crystal, case, functional, remark, result
amorphous In-Ga-Zn oxide (In:Ga:Zn = 1:1:2), "Ga atom (bonded to 4 O; 3.61 Å from the defect) at an O vacancy holding two H (charge 0; as two H on metals; the missing O was bonded to 1 In and 3 Zn; nearest metals Zn at 1.8 Å, In at 2.1 Å, Zn at 2.1 Å, Zn at 2.6 Å and Zn at 3.5 Å)", LAK on r2SCAN geometries, such values missed their lab check; a learned potential made the glass, gallium-71 quadrupolar coupling C_Q -14.8 MHz
amorphous InGaZnO4 of low density (4.75 g/cm³), "Ga atom (neighbours O at 1.79, 1.88 and 1.99 Å; H at 1.56 Å; nearest metal Ga at 3.02 Å; 1.56 Å from the defect) at interstitial H (charge -1; as H on metal; nearest metals Ga at 1.6 Å, Ga at 3.3 Å, Zn at 3.5 Å, Zn at 3.5 Å and Ga at 3.6 Å)", HSE06 on r2SCAN geometries, such values missed their lab check; a learned potential made the glass; usually not the lowest form at this charge; includes a lasting rearrangement of the glass, gallium-71 quadrupolar coupling C_Q 34.5 MHz; asymmetry parameter η of the electric field gradient tensor 0.81